Calculated properties

Within PBEsol ΔSCF on r²SCAN+rVV10 geometries, a C atom (in C2H6GaO; bonded to 2 H, C and Ga) of the adsorbed product of the step O-GaEt2* + H2O → O-GaEt(OH)* + C2H6 (earlier: GaEt3 binds at O-H and loses Et as C2H6) on α-cristobalite SiO2(101) with 4.9 single silanols per nm² (coverage 0.61 per nm²) (remark: not checked against measurements; the product may have lower forms) is found to have a core-level C 1s binding-energy shift (relative to C bonded to 2 H, C and Ga in gaseous GaEt3) of 0.48 eV.
Within r²SCAN ΔSCF on r²SCAN+rVV10 geometries, a C atom (bonded to 3 H and Si; one of 3 alike) of intact adsorbed SiMe3F on bare Ru(0001) surface (coverage 0.99 per nm²) (remark: not checked against measurements; at best metastable, as a reacted form is lower) is found to have a core-level C 1s binding-energy shift (relative to C bonded to 3 H and Si in gaseous SiMe3F, after adding the adsorbate-free surface's work function) of -0.98 eV, an initial-state part of the C 1s shift (relative to C bonded to 3 H and Si in gaseous SiMe3F, after adding the adsorbate-free surface's work function) of 1.00 eV and a final-state (screening) part of the C 1s shift (relative to C bonded to 3 H and Si in gaseous SiMe3F, after adding the adsorbate-free surface's work function) of -1.98 eV.